Computed values

When an O atom (bonded to 3 In and 1 Zn; to 4 In without the defect; 3.52 Å from the defect) at an O vacancy (charge +2; the missing O was bonded to 2 In and 2 Zn; nearest metals Zn at 2.0 Å, In at 2.2 Å, In at 2.5 Å, Zn at 2.6 Å and Ga at 3.1 Å) in amorphous InGaZnO4 is calculated with LAK on r2SCAN geometries (remark: such values missed their lab check; a learned potential made the glass; includes a lasting rearrangement of the glass; the sign means little, as η is near 1), the quadrupole coupling C_Q of ¹⁷O is 2.18 MHz.